DFT results

[DFT (r2SCAN)] tetragonal Zr2Rh (I4/mmm): density = 8.20 g cm⁻³, decomposition energy ΔEd (compound minus competing phases) = -3 meV per atom, E_coh per atom = 6.20 eV per atom, DOS(EF) = 0.73 per eV per atom
[DFT (r2SCAN)] hexagonal Lu6WBi2 (P-62m): density = 11.31 g cm⁻³, decomposition energy ΔEd (compound minus competing phases) = -15 meV per atom, E_coh per atom = 4.70 eV per atom, DOS(EF) = 0.18 per eV per atom
[DFT (r2SCAN)] triclinic Cu2C3S3 (P-1): density = 3.65 g cm⁻³, decomposition energy ΔEd (compound minus competing phases) = 177 meV per atom, E_coh per atom = 4.91 eV per atom, DOS(EF) = 0.14 per eV per atom
[r2SCAN+U] orthorhombic YMoO3 (Pnma): density = 6.25 g cm⁻³, decomposition energy ΔEd (compound minus competing phases) = -22 meV per atom
[r2SCAN+rVV10] antiperovskite La3InN (Pm-3m): density = 6.76 g cm⁻³, decomposition energy ΔEd (compound minus competing phases) = -75 meV per atom, E_coh per atom = 5.09 eV per atom, DOS(EF) = 0.44 per eV per atom; vs measured: density 6.821 g/cm³ (cubic, calculated from X-ray lattice parameter)
[DFT (r2SCAN)] tetragonal ScZn15Ge16P32 (I-4): density = 4.10 g cm⁻³, decomposition energy ΔEd (compound minus competing phases) = 37 meV per atom, E_coh per atom = 3.36 eV per atom
[r2SCAN+rVV10] triclinic SrV4O10 (P-1): density = 3.97 g cm⁻³, decomposition energy ΔEd (compound minus competing phases) = -2 meV per atom, E_coh per atom = 6.14 eV per atom
[DFT (r2SCAN)] triclinic CuNi9O10 (P-1): density = 6.89 g cm⁻³, decomposition energy ΔEd (compound minus competing phases) = 23 meV per atom, E_coh per atom = 4.81 eV per atom
[r2SCAN+rVV10] Sr3Hf2O7 (Pbcn): density = 7.01 g cm⁻³, decomposition energy ΔEd (compound minus competing phases) = 10 meV per atom, E_coh per atom = 6.85 eV per atom
[DFT (PBEsol)] hexagonal LaPd2Ga3 (P6/mmm): density = 8.66 g cm⁻³, decomposition energy ΔEd (compound minus competing phases) = 16 meV per atom, DOS(EF) = 0.40 per eV per atom
[DFT (r2SCAN)] monoclinic As2TeSe2 (C2/m): density = 5.24 g cm⁻³, decomposition energy ΔEd (compound minus competing phases) = 14 meV per atom, E_coh per atom = 2.70 eV per atom
[r2SCAN+D4] Bi(TeO3)I (P21/c): density = 6.71 g cm⁻³, decomposition energy ΔEd (compound minus competing phases) = -8 meV per atom
[r2SCAN+rVV10] hexagonal SrPd5 (P6/mmm): density = 9.39 g cm⁻³, decomposition energy ΔEd (compound minus competing phases) = -5 meV per atom, E_coh per atom = 4.39 eV per atom, DOS(EF) = 0.85 per eV per atom; vs measured: density 9.266 g/cm³ (Cu5Ca type)
[DFT (r2SCAN)] monoclinic Hf4BN2 (C2/m): density = 12.72 g cm⁻³, decomposition energy ΔEd (compound minus competing phases) = 62 meV per atom, E_coh per atom = 7.27 eV per atom, DOS(EF) = 0.30 per eV per atom
[DFT (r2SCAN)] orthorhombic Pb3TiO6 (Cmc2_1): density = 8.21 g cm⁻³, decomposition energy ΔEd (compound minus competing phases) = 105 meV per atom, E_coh per atom = 4.74 eV per atom
[r2SCAN+rVV10] tetragonal Cu3GaTe4 (I-42m): density = 6.24 g cm⁻³, decomposition energy ΔEd (compound minus competing phases) = 5 meV per atom, E_coh per atom = 3.37 eV per atom, DOS(EF) = 0.61 per eV per atom
[r2SCAN+rVV10] SrHg2 (P6/mmm): density = 9.75 g cm⁻³, decomposition energy ΔEd (compound minus competing phases) = -48 meV per atom, E_coh per atom = 1.71 eV per atom, DOS(EF) = 0.55 per eV per atom
[DFT (r2SCAN)] orthorhombic LiInGeO4 (Pnma): density = 5.25 g cm⁻³, decomposition energy ΔEd (compound minus competing phases) = -10 meV per atom, E_coh per atom = 4.72 eV per atom
[DFT (r2SCAN)] orthorhombic Cs2NiAs2 (Cmcm): density = 4.86 g cm⁻³, decomposition energy ΔEd (compound minus competing phases) = -34 meV per atom, E_coh per atom = 2.90 eV per atom
[DFT (r2SCAN)] YB (R-3m): density = 4.80 g cm⁻³, decomposition energy ΔEd (compound minus competing phases) = 56 meV per atom, E_coh per atom = 5.57 eV per atom, DOS(EF) = 0.83 per eV per atom
[DFT (PBEsol)] orthorhombic NbPt3 (Pmmn): density = 18.31 g cm⁻³, decomposition energy ΔEd (compound minus competing phases) = -77 meV per atom, DOS(EF) = 0.61 per eV per atom
[r2SCAN+rVV10] rhombohedral Sc3CuO (R-3c): density = 4.51 g cm⁻³, decomposition energy ΔEd (compound minus competing phases) = -65 meV per atom, E_coh per atom = 5.43 eV per atom, DOS(EF) = 0.15 per eV per atom
[DFT (r2SCAN)] CoNiSi4 (Fd-3m): density = 5.05 g cm⁻³, decomposition energy ΔEd (compound minus competing phases) = -10 meV per atom, E_coh per atom = 5.09 eV per atom, DOS(EF) = 0.18 per eV per atom
[DFT (r2SCAN)] cubic SmPt3S4 (Pm-3n): density = 9.63 g cm⁻³, decomposition energy ΔEd (compound minus competing phases) = 69 meV per atom, DOS(EF) = 0.41 per eV per atom
[r2SCAN+U] Y7NbMo8F48 (P-1): density = 3.67 g cm⁻³, decomposition energy ΔEd (compound minus competing phases) = 62 meV per atom
[r2SCAN+rVV10] A15 Ti3Ir: density = 8.98 g cm⁻³, decomposition energy ΔEd (compound minus competing phases) = -26 meV per atom, E_coh per atom = 6.19 eV per atom, DOS(EF) = 0.94 per eV per atom
[DFT (r2SCAN)] monoclinic Au3GaAl2 (P2_1/m): density = 11.48 g cm⁻³, decomposition energy ΔEd (compound minus competing phases) = 7 meV per atom, E_coh per atom = 3.72 eV per atom, DOS(EF) = 0.23 per eV per atom
[DFT (r2SCAN)] monoclinic K3SiS3 (C2/m): density = 2.08 g cm⁻³, decomposition energy ΔEd (compound minus competing phases) = -11 meV per atom, E_coh per atom = 3.64 eV per atom
[r2SCAN+rVV10] tetragonal Cd4MnTe5 (I-4): density = 5.59 g cm⁻³, decomposition energy ΔEd (compound minus competing phases) = 7 meV per atom, E_coh per atom = 2.63 eV per atom
[DFT (r2SCAN)] La3Co2B2N3 (I4/mmm): density = 7.14 g cm⁻³, decomposition energy ΔEd (compound minus competing phases) = 23 meV per atom, E_coh per atom = 5.88 eV per atom, DOS(EF) = 0.23 per eV per atom
[DFT (r2SCAN)] monoclinic Ca3PbTi4O12 (Pm): density = 5.13 g cm⁻³, decomposition energy ΔEd (compound minus competing phases) = 19 meV per atom, E_coh per atom = 6.30 eV per atom
[DFT (r2SCAN)] TmNi2Si2 (I4/mmm): density = 7.89 g cm⁻³, decomposition energy ΔEd (compound minus competing phases) = -58 meV per atom, DOS(EF) = 0.60 per eV per atom